Simulation summary

At the RPBE-D3//r²SCAN+rVV10 level, trifluoroacetylacetone (enol) adsorbed on α-quartz SiO2(0001) with 9.7 geminal silanols per nm² (molecular adsorption, coverage 0.70 nm⁻²) (remark: the same calculation in r2SCAN+rVV10 missed its lab check) shows an adsorption energy E_ads (negative = exothermic) of -0.42 eV.
According to rev-vdW-DF2, CF2 adsorbed on Ru(0001) bearing a monolayer H overlayer in fcc hollows (molecular adsorption, coverage 0.99 nm⁻²) (remark: not checked against measurements; at best metastable, as a reacted form is lower in r2SCAN+rVV10; a bond of the surface opens) has an adsorption energy E_ads (negative = exothermic) of -1.49 eV.
At the HSE06-D3//r²SCAN+rVV10 level, HBr on aminated m-HfO2(001) with 3.8 nm⁻² of bridging NH2 and 3.8 nm⁻² of bridging OH (molecular adsorption, coverage 0.95 nm⁻²) (remark: not checked against measurements; the surface is metastable, as it has a lower form; at best metastable, as a reacted form is lower in r2SCAN+rVV10) shows an adsorption energy E_ads (negative = exothermic) of -0.43 eV.
At the RPBE level, H2S adsorbed on bare cubic TaN(100), distorted (coverage 0.65 per nm², intact) (remark: the same calculation in r2SCAN+rVV10 missed its lab check; the thin slab distorts; the surface is metastable, as it has a lower form; at best metastable, as a reacted form is lower in r2SCAN+rVV10) shows an adsorption energy E_ads (negative = exothermic) of -0.24 eV.
According to RPA+rSE@PBEsol//r²SCAN+rVV10, ZrCl4 adsorbed on a free monolayer of MoS2 (coverage 0.72 per nm², intact) (remark: not checked against measurements) has an adsorption energy E_ads (negative = exothermic) of -0.47 eV.
According to rev-vdW-DF2//r²SCAN+rVV10, H2 on Si(100)-(2×1) where every dimer carries one NH2 on one atom and one H on the other, the NH2 always on the same side of the row (molecular adsorption, coverage 0.85 nm⁻²) (remark: not checked against measurements) has an adsorption energy E_ads (negative = exothermic) of -0.06 eV.
According to rev-vdW-DF2, Ir(acac)3 adsorbed on Ir(111) precovered with 1.9 acac per nm² (1.61 nm² cell, acac: acetylacetonate) (remark: this method missed its lab check on clean surfaces) has an E_ads (negative if bound) of -1.05 eV.
According to rev-vdW-DF2//r²SCAN+rVV10, TiF4 on (2×1) Si0.5Ge0.5(100) with the dimer dangling bonds saturated by hydrogen, one H per dimer atom (molecular adsorption, coverage 0.82 nm⁻²) (remark: not checked against measurements; one random arrangement of the alloy) has an adsorption energy E_ads (negative = exothermic) of -0.25 eV.